Computed values

According to r²SCAN+rVV10//rev-vdW-DF2, CH3CH(CH3)NC(CH3)NC(CH2)CH3* → CH3CH(CH3)NC(CH3)NC(CH)CH3* + H* on Co/Si-terminated CoSi(100) (remark: not checked against measurements; the slab's lower magnetic state isn't used) has a reaction energy with each species adsorbed separately of 1.06 eV.
According to RPBE//rev-vdW-DF2, the CH3N(C)CH2CCH2* + O* → CH3N(C)CH2CCH* + OH* step on the (111) surface of Ni (remark: not checked against measurements) has a reaction energy with each species adsorbed separately of -0.50 eV.
According to r²SCAN on r²SCAN+rVV10 geometries, the reaction P=O + H2O → P(OH)-OH of one molecule with one P=O bond in BPSG (Si28B6P4O75 model, Si:B:P = 14:3:2) (at one 1.45 Å bond picked for a low transition state, with the attacked P bonded to 4 O, and the double bond's O to 1 P) (remark: the same calculation in r2SCAN+rVV10 missed its lab check on reaction energies; the glass is a bond-switching model) has a reaction energy relative to the gas-phase molecule and the pristine glass (negative = exothermic) of 0.48 eV.
At the r²SCAN+rVV10//rev-vdW-DF2 level, cyclo[C(CH3)CH2CH2CH2CHCH]* → cyclo[C(CH3)CH2CH2CHCHCH]* + H* on Mo(110) (remark: not checked against measurements) shows a reaction energy with each species adsorbed separately of -0.70 eV.
At the r²SCAN+rVV10//rev-vdW-DF2 level, CH3N(CH)NH2(a) → CH3NCH(a) + NH2(a) on the ruthenium (0001) surface (remark: not checked against measurements) shows a reaction energy with each species adsorbed separately of -1.76 eV.
According to r²SCAN+rVV10//rev-vdW-DF2, HCN* -> CH* + N* on IrSi(011) with Si termination, in the b < a < c setting (remark: not checked against measurements) has a reaction energy with each species adsorbed separately of 1.64 eV.
At the rev-vdW-DF2 on r²SCAN+rVV10 geometries level, the reaction Si-N + CH3OH → Si-OCH3 + H-N of one molecule with one Si-N bond in a-SiN:H with 20 at.% H (Si44N62H26 model) (at one 1.74 Å bond picked as typical, with the attacked Si bonded to 1 H and 3 N, and the leaving N to 3 Si at angles of 111° and 126° to the bond) (remark: the same calculation in r2SCAN+rVV10 missed its lab check on reaction energies; the glass is a bond-switching model; the attacked bond doesn't fully break) shows a reaction energy relative to the gas-phase molecule and the pristine glass (negative = exothermic) of 2.25 eV.
At the rev-vdW-DF2 level, CH* → C* + H* on I-precovered Rh(111) (6.0 I atoms/nm²) (1.01 nm² cell) (remark: not checked against measurements) shows a reaction energy with each species adsorbed separately of 0.70 eV.
According to optB88-vdW//rev-vdW-DF2, TiNF3* dissociation into TiF3* and N* on the N/Ti-terminated TiN(100) surface (remark: this method puts whole depositions too far uphill) has a reaction energy with each species adsorbed separately of 2.74 eV.
At the rev-vdW-DF2//r²SCAN+rVV10 level, the reaction C2H4(g) → C2H4* (addition to dangling bonds; one C atom bonds to each site) at neighbouring atoms of two dimers in one row (bare Si and bare Si) on clean Si(001)-2×1 (2.36 nm² cell) (remark: not checked against measurements; a state with two lone dangling bonds may have a lower, spin-polarized form) shows an E_rxn (product vs. separated reactants) of -1.82 eV.
At the rev-vdW-DF2 level, CH3N* → CH3* + N* on Al/Rh-terminated RhAl(110) (remark: not checked against measurements) shows a reaction energy with each species adsorbed separately of 0.75 eV.
At the r²SCAN+rVV10//rev-vdW-DF2 level, the elementary step HCO* → CO* + H* on Si-terminated MoSi2(10-11) (hexagonal phase) (remark: not checked against measurements) shows a reaction energy with each species adsorbed separately of -0.06 eV.
At the r²SCAN+rVV10 level, the reaction EtOH → OEt* + H* (by O-H scission; EtOH = ethanol) on native oxide of tungsten, modeled as amorphous WO3 with 4.1 OH per nm² (1.46 nm² cell) (remark: not checked against measurements; one patch of a glass that a learned potential made) shows an energy change of reaction from isolated reactants to adsorbed products of -0.66 eV.
According to optB88-vdW//rev-vdW-DF2, the CH3NC(CH3)N* + O* → CH3C(N)NCH2* + OH* step on the (111) surface of Cu (remark: not checked against measurements) has a reaction energy with each species adsorbed separately of 0.24 eV.
At the optB88-vdW//r²SCAN+rVV10 level, the reaction Hf(NMe2)4 → C8H23HfN4* + H* (by C-H scission; Hf(NMe2)4 = tetrakis(dimethylamido)hafnium) on bare NiAl(110) (0.92 nm² cell) (remark: not checked against measurements) shows an adsorbed-product state energy with respect to the isolated reactants (with annealing of the surface) of -1.87 eV.
At the ωB97M-V//r²SCAN+rVV10 level, the reaction O-H* + SiMe3(NEt2) → O-SiMe3* + HNEt2 (SiMe3(NEt2) = (diethylamino)trimethylsilane) on methyl-terminated amorphous SiO2 with residual OH (2.8 Si-CH3 and 1.4 OH per nm²), a model of SiOCH (1.45 nm² cell) (remark: not checked against measurements; one patch of a glass that a learned potential made; the slab may have a lower form) shows an energy change of reaction from isolated reactants to adsorbed products of -1.56 eV, an overall reaction energy, separated reactants to separated products of -1.04 eV and a ΔE_des (gaseous product) of 0.52 eV.
According to RPBE//rev-vdW-DF2, AlBr* and N(CH3)2* formation from Al(N(CH3)2)Br* on the Al3Sc(111) surface terminated by aluminum and scandium (remark: this method puts whole depositions too far uphill) has a reaction energy with each species adsorbed separately of 0.29 eV.
At the rev-vdW-DF2 level, the dissociation of adsorbed Si3H8 into adsorbed SiH3SiH2 and adsorbed SiH3 on the Ru/Si-terminated (110) surface of CsCl-type RuSi (remark: not checked against measurements; an adsorbate has partly split; a bond is so stretched that an adsorbate may be little more than its pieces) shows a reaction energy with each species adsorbed separately of -0.01 eV.
At the rev-vdW-DF2 level, the reaction Al(C2H5)3Cl* + TaCl4* → Al(C2H5)2Cl* + Ta(C2H5)Cl4* on Al-terminated Al3Ta(110) (remark: this method puts whole depositions too far uphill; the program warned about an electronic state) shows a reaction energy with each species adsorbed separately of 0.25 eV.
According to HSE06-D3(BJ)//r²SCAN+rVV10, the reaction O-H* + HfCp(NMe2)3 → O-Hf(C5H5)(NMe2)2* + HNMe2 (HfCp(NMe2)3 = (cyclopentadienyl)tris(dimethylamido)hafnium) at a full inhibitor layer of pivalic acid (bound by tBuCOOH + OH* → C5H9O2* + H2O; 3.3 per nm²) on amorphous HfO2 with 6.7×10¹⁴ OH/cm² (1.19 nm² cell) (remark: not checked against measurements; a surface atom is drawn up, over an unknown barrier; one patch of a glass that a learned potential made) has an energy change of reaction from isolated reactants to adsorbed products of 1.24 eV and an overall reaction energy, separated reactants to separated products of 0.95 eV.
According to r²SCAN+rVV10//rev-vdW-DF2, the surface reaction cyclo[CH2CHCHCHCHCH](ads) → C6H6(ads) + H(ads) on Ir(211) (remark: not checked against measurements) has a reaction energy with each species adsorbed separately of -0.59 eV.
According to ωB97M-V//r²SCAN+rVV10, the reaction O-[C3H9Si]* + MoO2Cl2 → O-MoOCl2(O[C3H9Si])* at a full inhibitor layer of (dimethylamino)trimethylsilane (bound by SiMe3(NMe2) + H* → SiC3H9* + C2H7N; 2.7 per nm²), less one molecule per cell, on Mo native oxide, modeled as a-MoO3 with 4.1 OH/nm² (1.46 nm² cell) (remark: not checked against measurements; one patch of a glass that a learned potential made) has an energy change of reaction from isolated reactants to adsorbed products of 0.06 eV.
According to RPBE//rev-vdW-DF2, the reaction CH3NH* → CH2NH* + H* on Al-terminated RuAl(100) (remark: not checked against measurements) has a reaction energy with each species adsorbed separately of 0.66 eV.
According to ωB97M-V//r²SCAN+rVV10, the ligand transfer F* + SiHCl(CH3)2 → Cl* + SiHF(CH3)2, which hands Cl to a top Al atom (originally bonded to 3 O and 3 F) on fluorinated α-Al2O3 (0001) surface with an F coverage of 15.3 nm⁻² (1.37 nm² cell) (remark: not checked against measurements; a surface atom is also pulled from its site) has a reaction energy before product desorption, relative to the separated reactants of 1.43 eV.